Computed values

At the DFT (r2SCAN) level, a sulfur–tungsten defect pair (S_O–W_Hf) in monoclinic HfO2 (P2_1/c, No. 14) (remark: a level of S_O–W_Hf may be missing) shows a complex binding energy (S_O^+2 + W_Hf^+2 ⇌ (S_O–W_Hf)^+4, energy released on pairing) of -0.67 eV, a complex binding energy (S_O^0 + W_Hf^+2 ⇌ (S_O–W_Hf)^+2, energy released on pairing) of 0.37 eV, a complex binding energy (S_O^0 + W_Hf^+1 ⇌ (S_O–W_Hf)^+1, energy released on pairing) of 0.39 eV, a complex binding energy (S_O^0 + W_Hf^0 ⇌ (S_O–W_Hf)^0, energy released on pairing) of 0.64 eV and a complex binding energy (S_O^0 + W_Hf^-1 ⇌ (S_O–W_Hf)^-1, energy released on pairing) of 1.05 eV. According to PBE0, a nitrogen–sulfur defect pair (N_O–S_O) in monoclinic Ga2O3 has a complex binding energy (N_O^+1 + S_O^+2 ⇌ (N_O–S_O)^+3, energy released on pairing) of 1.28 eV, a complex binding energy (N_O^+1 + S_O^0 ⇌ (N_O–S_O)^+1, energy released on pairing) of 1.83 eV and a complex binding energy (N_O^-1 + S_O^0 ⇌ (N_O–S_O)^-1, energy released on pairing) of 0.04 eV.